Computed values

| Compound | Space group | System | Theory | Remark | Result |
|---|---|---|---|---|---|
| InGaZnO<sub>4</sub> (amorphous) | - | O atom (bonded to 1 In, 2 Ga and 1 Zn at 1.92 to 2.15 Å), defect-free, quenched sample 5 | HSE06 on r2SCAN geometries | such values missed their lab check; a learned potential made the glass | quadrupole coupling C_Q of ¹⁷O 1.57 MHz |
| diamond (C) | - | nearest-neighbor C<sub>i</sub>–H<sub>i</sub> pair, charge -1, Cs symmetry, local vibrational mode: the highest of 7 found about its light atoms, mainly a stretch of C-H | DFT (r2SCAN) | - | anharmonic fundamental wavenumber (along this mode alone) 3696 cm-1; anharmonic first-overtone wavenumber 7292 cm-1; anharmonic fundamental wavenumber (with D in place of H) 2717 cm-1; anharmonic H/D wavenumber ratio 1.360; anharmonic change of the wavenumber (from the harmonic one) -2.6 % |
| aqueous reaction of H<sub>2</sub>O<sub>2</sub> with GeH<sub>2</sub>(OH)-GeH<sub>3</sub> (a model cluster for germanium) that oxidizes the Ge–Ge bond | - | 3 further explicit waters, etchant at 1 mol/L, an alternative to the lowest path found, one-step oxidation | PBE0-D3(BJ)/SMD//B3LYP-D4 | this method missed its lab check; ωB97M-V's barriers for Ge and SiGe are far above those from measured etch rates | Gibbs energy barrier at 25 °C (largest rise from the reactants or any minimum reached first) 143.7 kJ/mol |
| Gd- and Nb-codoped o-ZrO<sub>2</sub> (Pca2₁), Gd at 6.25% and Nb at 6.25% of the cation sublattice | - | stress-free, one quasi-random Zr28Gd2Nb2O64 cell | DFT (PBEsol) | not checked against measurements | lattice constant a 5.266 Å; lattice constant b 5.065 Å; lattice constant c 5.085 Å |
| gaseous NbFCl3⁻ | - | triplet, anion of: trichlorofluoroniobium | ωB97X-D3(BJ) | - | zero-point energy 0.128 eV; lowest harmonic wavenumber 54 cm-1; highest harmonic wavenumber 580 cm-1 |
| non-crystalline SiO<sub>2</sub> carrying 4.1 OH per nm² of surface | - | Si atom (in C7H9O2Si; bonded to 2 O and C, and to O of the surface) of the adsorbed product of the step O-SiPh(OMe)2* + H2O → O-SiPh(OH)(OMe)* + MeOH (earlier: SiPh(OMe)3 binds at O-H and loses OMe as MeOH), coverage 0.69 per nm² | PBEsol ΔSCF on r2SCAN+rVV10 geometries | not checked against measurements; one small patch, and a learned potential made the glass; the surface is metastable, as it has a lower form; the product may have lower forms | core-level Si 2p3/2 binding-energy shift (relative to Si bonded to 3 O and C in gaseous SiPh(OMe)3) 0.82 eV |
| adsorbate-free Ru(0001) | - | N atom (bonded to 2 C and Al, and to Ru of the surface; one of 3 alike) of intact adsorbed Al(NMe2)3, coverage 0.99 per nm² | r2SCAN ΔSCF on r2SCAN+rVV10 geometries | not checked against measurements | core-level N 1s binding-energy shift (relative to N bonded to 2 C and Al in gaseous Al(NMe2)3, after adding the adsorbate-free surface's work function) 0.33 eV; initial-state part of the N 1s shift (relative to N bonded to 2 C and Al in gaseous Al(NMe2)3, after adding the adsorbate-free surface's work function) 2.92 eV; final-state (screening) part of the N 1s shift (relative to N bonded to 2 C and Al in gaseous Al(NMe2)3, after adding the adsorbate-free surface's work function) -2.59 eV |
| gas-phase dissociative ionization e⁻ + P(OEt)3 → P(OEt)2⁺ + OEt + 2 e⁻ | - | - | PBE0-D3(BJ)//ωB97X-D3(BJ) | not checked against measurements; a structure keeps a stray imaginary mode | thermochemical threshold energy at 0 K 10.02 eV |
| non-crystalline TiO<sub>2</sub> with 4.1 surface OH groups per square nanometer | - | reaction O-H* + HfCp2Cl2 → O-Hf(C5H5)2Cl* + HCl (HfCp2Cl2 = dichlorobis(cyclopentadienyl)hafnium), 1.46 nm² cell | HSE06-D3(BJ)//r2SCAN+rVV10 | r2SCAN+rVV10 missed its lab check on barriers; a lower path may exist; one patch of a glass that a learned potential made; the saddle covers only part of the step | activation barrier (from the adsorbed state) 0.74 eV; transition-state energy (relative to the separated reactants) -0.92 eV |
| the reaction SiN(CH3)2* + H* → HN(CH3)2* + Si* on Ni-terminated δ-Ni2Si(100) (axes b < a < c) | - | - | harmonic transition-state theory on RPBE//rev-vdW-DF2 | the surface itself rearranges | log10 of the backward rate constant in s⁻¹ (300 °C, per site at unit coverages) -4.0 |
| oxidative insertion of Ru(dmbd)(CO)<sub>2</sub> into HCl affording RuH(dmbd)Cl(CO)<sub>2</sub> in the gas phase | - | dmbd: 2,3-dimethylbutadiene | ωB97X-D3(BJ) | a species has a lower, rearranged form; the path may end in a higher isomer of the product | reaction entropy at 298 K and 1 bar -156.2 J/(mol K); zero-point contribution to the reaction enthalpy 10.1 kJ/mol |
| m-ZrO<sub>2</sub> | - | Sb<sub>Zr</sub> center, in its lowest form at each charge | DFT (r2SCAN) | not checked against measurements | relaxation volume (charge -1, Fermi level at the valence band top) 11.0 Å³; relaxation volume (charge -1, Fermi level at the conduction band bottom) 10.9 Å³; slope of the formation energy with tensile biaxial strain in the (001) plane (charge -1, Fermi level at the valence band top) -152 meV/%; slope of the formation energy with tensile strain under uniaxial stress along [100] (charge -1, Fermi level at the valence band top) -94 meV/% |
| wurtzite GaN | - | Au<sub>Ga</sub> center, charge +1, 3 unpaired electrons, no free-carrier scattering, averaged over directions | PBEsol (partly with r2SCAN force constants) + T-matrix and Boltzmann transport | the same calculation in r2SCAN missed its lab check on dopants that give free carriers; the defect's scattering is probably a little low; leaves out scattering by the defect's spin or reorientation; from a small supercell, whose images affect the defect strongly | threshold defect concentration (lowering the lattice thermal conductivity at 300 K by 10%) 2.1e+18 cm⁻³; threshold defect concentration (lowering the lattice thermal conductivity at 300 K by 50%) 5.1e+19 cm⁻³ |
| breakdown of CH<sub>3</sub>OH already adsorbed on molybdenum (111) into CH<sub>3</sub>* and OH* | - | - | r2SCAN+rVV10//rev-vdW-DF2 | the same calculation in rev-vdW-DF2 missed its lab check | activation barrier from the adsorbed reactant 1.00 eV; energy of the transition state relative to the gas-phase reactant -0.04 eV |
| reaction 2 RuSi(s) + RuO4(g) → 2 SiO2(s) + 3 Ru(s) | - | - | r2SCAN+rVV10//rev-vdW-DF2 | this method missed its lab check, putting depositions too far uphill | electronic reaction energy -12.92 eV; reaction free energy with each gas at 1 bar (200 °C) -11.70 eV; reaction free energy with each gas at 1 bar (300 °C) -11.47 eV; reaction free energy with each gas at 1 bar (400 °C) -11.25 eV |
| WF6 adsorbed on bare hexagonal La2O3(0001) | - | coverage 0.83 per nm², intact | r2SCAN+rVV10 | a bond of the surface opens | shortest bond from adsorbate F to surface La 2.50 Å; shortest bond from adsorbate W to surface O 1.77 Å; largest change in W-F bond length on adsorption 0.286 Å |
| dissociative electron attachment to gas-phase Ir(O)H<sub>2</sub> yielding IrH<sub>2</sub>⁻ + O | - | - | r2SCAN-D4//ωB97X-D3(BJ) | not checked against measurements; a ground state's spin is unsure | thermochemical threshold energy at 0 K 4.04 eV |
| breakdown of the acetylacetonate complex Al(CH<sub>3</sub>CH(CH<sub>2</sub>)CH<sub>3</sub>)2(acac) into Al(CH<sub>3</sub>CH(CH<sub>2</sub>)CH<sub>3</sub>)(acac) and CH<sub>3</sub>CH(CH<sub>2</sub>)CH<sub>3</sub> (all adsorbed) on the aluminum/cobalt-terminated (110) face of CoAl | - | acac: acetylacetonate | RPBE//rev-vdW-DF2 | the program warned about an electronic state; an earlier saddle may be higher; the reactant is unbound in this method, so this means little | activation barrier from the adsorbed reactant 1.07 eV |
| surface-bound Ti(CH<sub>3</sub>NCH<sub>2</sub>) on (210)-oriented TiSi (silicon termination, axial lengths b < c < a) | - | - | optB88-vdW//rev-vdW-DF2 | the same calculation in rev-vdW-DF2 missed its lab check | formation energy (against Ti(s), CH4(g), NH3(g) and H2(g)) 1.69 eV |
| the gas-phase dissociative ionization e⁻ + GeHCl → GeH + Cl⁺ + 2 e⁻ | - | - | ωB97M-V//ωB97X-D3(BJ) | not checked against measurements | thermochemical threshold energy at 0 K 17.02 eV |
| bond scission of adsorbed CH<sub>3</sub>CH that gives CH<sub>3</sub>* and CH* on Si-terminated MoSi<sub>2</sub>(112) with the tetragonal crystal structure | - | - | optB88-vdW//rev-vdW-DF2 | not checked against measurements; the surface itself rearranges | reaction energy (each species adsorbed separately) -0.77 eV |
| Ni<sub>2</sub>LaSi<sub>2</sub> | I4/mmm | r2SCAN structure | HSE06 + Boltzmann transport with a constant mean free path | the same calculation in r2SCAN missed its lab check | apparent carrier density from the size of the mean Hall coefficient at 295 K 22.9 ×10²² cm⁻³; Hall mobility at 295 K per nm of mean free path 0.239 cm²/(V s) |
| Si<sub>0.75</sub>Ge<sub>0.25</sub>(001) channel strained to Si with HfO<sub>2</sub>/SiO<sub>2</sub> as gate dielectric | - | Si atom (bonded to 3 Si at 2.32 to 2.38 Å and 1 Ge at 2.41 Å; 1.8 Å into the Si0.75Ge0.25 from the Si0.75Ge0.25/SiO2 interface at the channel's lower face) in a stack | hybrid DFT (HSE06) | one small model of the interface; the alloy is an ordered stand-in | intrinsic-atomic-orbital (IAO) charge of Si (ground state) -0.14 e |
| gaseous Fe(CO)2(NO)2 | - | name: dicarbonyldinitrosyliron | binary-encounter-Bethe (BEB) theory on Hartree-Fock orbitals with an ωB97M-V threshold | not checked against measurements; its ionization threshold is unsure; Hartree-Fock's electronic state may differ from DFT's; spin-contaminated | total electron-impact ionization cross section at 10 eV 0.0750 Å²; total electron-impact ionization cross section at 12 eV 0.380 Å²; total electron-impact ionization cross section at 15 eV 1.00 Å²; total electron-impact ionization cross section at 20 eV 2.39 Å²; total electron-impact ionization cross section at 30 eV 6.07 Å²; total electron-impact ionization cross section at 50 eV 10.2 Å² |
| Re(0001) with 8.6 O per nm² on its terrace | - | etch step *ReO + *O → ReO2(g) (the Re is an adatom, and takes O from the terrace), 1.05 nm² cell | RPBE//r2SCAN+rVV10 | not checked against measurements | reaction energy (to the adsorbed product in its lowest form found) -0.29 eV |
| gaseous NiF3 | - | name: nickel trifluoride | r2SCAN-D4//ωB97X-D3(BJ) | not checked against measurements; a ground state's spin is unsure | adiabatic ionization energy 13.58 eV |
| AlNi | Pm-3m | under a constant hydrostatic pressure of 8 GPa, in tension along [100], other stresses relaxed, stress and strain counted from the hydrostatic state | DFT (r2SCAN) | not checked against measurements; in r2SCAN an instability sets in before the peak | ideal tensile strength (first peak of the true stress) 53.7 GPa; engineering tensile strain at the peak stress 62.5 % |
| system of two uncharged Xe atoms in free space | - | lowest electronic state found, classical scattering by the repulsive part of the potential, by centre-of-mass energy | scalar-relativistic PBE0 | the same calculation in r2SCAN missed its lab check on noble gases' repulsion below 80 eV | momentum-transfer cross section (at 100 eV) 7.04 Å²; momentum-transfer cross section (at 300 eV) 4.15 Å²; momentum-transfer cross section (at 1000 eV) 2.22 Å²; momentum-transfer cross section (at 3000 eV) 1.16 Å² |
| gas-phase ion-pair formation e⁻ + InMeF2 → InMeF⁺ + F⁻ + e⁻ | - | - | B2GP-PLYP-D3(BJ)//ωB97X-D3(BJ) | not checked against measurements | thermochemical threshold energy at 0 K 8.54 eV |
| Al(N(CH<sub>3</sub>)<sub>2</sub>)3 on the Al/Rh-terminated RhAl(110) surface | - | - | r2SCAN+rVV10//rev-vdW-DF2 | the same calculation in rev-vdW-DF2 missed its lab check | adsorption energy (negative if bound) -2.90 eV; formation energy (against Al(s), CH4(g), NH3(g) and H2(g)) 2.82 eV |
| surface reaction Mo(NH<sub>3</sub>)F<sub>4</sub>(ads) → Mo(NH<sub>2</sub>)(HF)F<sub>3</sub>(ads) on Mo/N-terminated β-Mo<sub>2</sub>N(001) | - | - | optB88-vdW//rev-vdW-DF2 | this method puts whole depositions too far uphill | reaction energy (each species adsorbed separately) 0.84 eV |
| reaction Ti(CH3)* + H* → Ti* + CH4* on Al-terminated γ-TiAl(110) | - | - | rev-vdW-DF2 | the saddle is only one stage's, and another may be higher; DFT didn't follow the whole path | Ti-C distance in the transition state (breaking bond) 2.12 Å; C-H distance in the transition state (forming bond) 1.54 Å; magnitude of the transition state's imaginary frequency (rigid slab) 991 cm-1; net Bader charge on the adsorbate in the transition state 0.23 e; zero-point correction to the forward barrier -0.03 eV |